DFT results

At the DFT-PBE level, the (11-20) surface of zinc germanium nitride (ZnGeN2) in P3m1 (9.6 Å film) shows a conduction band minimum below the vacuum level of 5.09 eV. According to DFT-r2SCAN, iridium-site silicon in IrZr2 in I4/mcm (1 in 8) has a lattice parameter a of 6.518 Å, a c-axis lattice parameter of 5.690 Å, an average distance from the dopant site to its 10 nearest neighbors of 2.801 Å and a relative variation of the volume per atom of -1.283 %. According to MACE-MPA-0+D3(BJ) (machine-learned potential), the (11-20) surface of titanium dioxide (TiO2) in P6_222 (9.5 Å film) has an E_surf of 0.72 J m⁻². In the lab, TiO2 (rutile, P42/mnm) shows a mean surface energy of 2.2 J/m² (anhydrous surface). At the HSE06@PBE level, a CuPt-ordered Ga0.5Al0.5As(11-20) slab (8.0 Å film) shows a conduction band minimum below the vacuum level of 3.85 eV. According to PBE+D3(BJ), a two-dimensional crystal of antimony telluride (Sb2Te3) in Pnma (2 layers) has an ionization energy of 4.59 eV. At the DFT-r2SCAN level, Nb substituting for W in tetragonal WO3 in P4/ncc (1 in 8) (remark: doubtful: it includes the strain energy of another functional's geometry) shows a substitutional energy of 1.02 eV. According to DFT-PBEsol, a WZrC(11-20) slab in P3m1 (4.7 Å film) has an E_surf of 2.83 J m⁻². According to DFT-PBEsol, neutral interstitial oxygen in fcc lanthanum (36-atom cell) has an electronic density of states near the Fermi level (within about 0.4 eV) of 1.550 states/eV per atom. According to SevenNet-0 (machine-learned potential), rock-salt HfC in Fm-3m has a v_L (polycrystal) of 6.041 km s⁻¹, an isotropic aggregate V_S of 3.475 km s⁻¹ and a Debye temperature (elastic) of 494.1 K. When it is measured, the Debye temperature is 549 K (calorimetric, per gram-atom of alloy, low-temperature heat capacity). According to DFT-r2SCAN, niobium-site titanium in fergusonite yttrium niobate (1 in 4) has a total spin moment m_s of the cell of 0.998 Bohr magnetons and a highest spin magnetic moment among all atomic sites of 0.208 Bohr magnetons. According to PBE+D3(BJ), a neutral Sr vacancy in SrI2 in Fm-3m (24-atom cell, Sr-rich) has a formation energy E_f of 6.62 eV. According to LDA (VWN), a two-dimensional crystal of SnZrS2Se2 in P2/m (2 layers) (remark: doubtful) has an electronic density of states near the Fermi level (within about 0.2 eV) of 0.180 states/eV per atom. At the SevenNet-0 (machine-learned potential) level, Ba2Ca2Li3MgZn4 in Pm shows an isotropic shear modulus μ (Hill approximation) of 6.98 GPa, a Young's modulus E in the Hill approximation of 18.87 GPa, a highest Γ-point phonon frequency of the simulation cell of 292.8 cm-1 and an enthalpy of mixing ΔH_mix from the Amm2 end members BaCaMg2Zn2 and BaCaLi2Zn2 of -3.263 meV per atom. At the DFT-PBEsol level, the (111) surface of diamond cubic Si in Fd-3m (15.8 Å film, hydrogen-capped) shows a conduction band minimum below the vacuum level of 3.73 eV. According to optB88-vdW, the (010) surface of ZrP2 in Pnma (5.3 Å film) has a conduction band minimum below the vacuum level of 4.09 eV. At the vdW-DF-cx level, a beta-silicon nitride(0001) slab in P6_3/m (5.8 Å film) shows an ionization energy of 6.14 eV. At the DFT-PBE level, a bcc molybdenum(0 0 1) slab (9.5 Å film) shows a vacuum work function of 3.85 eV. When it is measured, the work function is 4.4 eV (single crystal, (001) face). According to DFT-PBEsol, a neutral silicon monovacancy (site 2 of 2) in HfSi5N8 in I-4 (28-atom cell, from the pure elements) (remark: doubtful: the cell, or its vacuum, may be too small for this result) has a formation energy E_f of 8.08 eV. According to DFT-HSE06, a WC-type zirconium monosulfide(11-20) slab (8.6 Å film) has a vacuum work function of 3.37 eV. At the PBE+D3(BJ) level, a wurtzite gallium arsenide(10-10) slab in P6_3mc (10.4 Å film) (remark: doubtful: it includes the strain energy of another functional's geometry) shows an E_surf of 0.71 J m⁻². As measured, GaAs (F-43m) has a surface energy of 0.73 J/m² (single crystal, (110) face, indentation bend fracture). At the DFT-r2SCAN level, Se substituting for Br in AuBr in Fddd (under +2% of biaxial strain in the (110) plane, 1 in 16) shows a total spin moment m_s of the cell of 1 Bohr magnetons and a highest spin magnetic moment among all atomic sites of 0.373 Bohr magnetons. At the DFT-PBE level, beta-sodium aluminate shows a lattice parameter a of 5.482 Å, a unit-cell parameter b of 7.066 Å, a c-axis lattice parameter of 5.295 Å, a density of 2.654 g/cm^3, a mean distance to the closest neighbouring atom of 1.923 Å and a shortest interatomic distance d_min of 1.781 Å. As measured, it has a density of 2.69 g/cm³. At the DFT-PBEsol level, a TaSi(0001) slab in P6_3/mmc (14.8 Å film) shows a vacuum work function of 4.79 eV. According to DFT-PBEsol, a CsNiCl3-type cesium cadmium bromide(10-10) slab (6.6 Å film) has an ionization energy of 5.73 eV. At the SevenNet-l3i5 (machine-learned potential) level, a Ta3Ge4Si2(0 0 1) slab in C222 (6.7 Å film) shows an E_surf of 1.41 J m⁻². According to DFT-PBEsol, AlGaInSb2As in Pm has an average volume per atom of 28.6 Å^3/atom. At the DFT-PBE level, AlBi2GaO6 in R3 shows an average volume per atom of 12.0 Å^3/atom. At the DFT-PBEsol level, Cd2MgSeTe2 in P3m1 shows a calculated max. energy gap near E_F of 0.827 eV and a calculated HOMO-LUMO gap of 0.827 eV. At the PW91 level, a NiRuSi4(1 0 1) slab in P4/mmm (9.6 Å film) shows a calculated band gap of 0.00 eV. According to DFT-PBEsol, a neutral antimony monovacancy (site 1 of 4) in Al2Ga3AsSb4 in Imm2 (50-atom cell) has a calculated max. energy gap near E_F of 0.405 eV and a calculated HOMO-LUMO gap of 0.000 eV. According to PET-OMat-S+D3(BJ) (machine-learned potential), Ag2AlInCl8 in P-1 has an E_f of -1.25 eV atom⁻¹. According to PBE+D3(BJ), a neutral sulfur antisite on the tungsten site (site 4 of 4) in ordered WSe1.25S0.75 in Cm (24-atom cell) has an average outward displacement of the defect's nearest neighbors of 0.029 Å and a largest displacement of a host atom of 0.139 Å.